Simulation summary

BEEF-vdW on rescaled rev-vdW-DF2 geometries gives W substituting for one Ti atom 0.6 Å beneath the Si/Ti-terminated (131) surface of C54 TiSi₂ (c > b > a cell setting) (remark: the same calculation in rev-vdW-DF2 missed its lab check on pure metals) a substitutional energy of W at the Ti site (μ_W and μ_Ti from the pure solids) of 0.55 eV and a segregation energy ΔE_seg referenced to a like site 4.6 Å beneath the surface (negative values favour this site) of 0.01 eV. r2SCAN+rVV10 on rescaled rev-vdW-DF2 geometries gives a single fluorine solute atom on a substitutional site 4.6 Å below the (100) surface of molybdenum (relaxed F position: off-site) (remark: the same calculation in rev-vdW-DF2 missed its lab check on pure metals) a substitutional formation energy E_f (μ_F from gaseous HF minus 1/2 H₂, μ_Mo from bulk solid Mo) of 4.14 eV. RPBE on r2SCAN geometries gives Sn-for-Ti substitution in amorphous Ti₄₂C₁₇N₄₁ (site-averaged) (remark: not checked against measurements; a learned potential made the glass) a formation energy of the substitutional atom, bulk Sn and Ti references of 5.22 eV. r2SCAN+rVV10 on rescaled rev-vdW-DF2 geometries predicts that Ga in place of one Ru atom in the top plane of the Al/Ru-terminated RuAl(110) surface (remark: the same calculation in rev-vdW-DF2 missed its lab check on pure metals; the slab may have a lower magnetic state) has a formation energy of substitutional Ga at the Ru site relative to GaH₃(g) − 3/2 H₂(g) and Ru(s) of -2.57 eV and a segregation energy ΔE_seg referenced to a like site 4.2 Å beneath the surface (negative values favour this site) of -1.47 eV.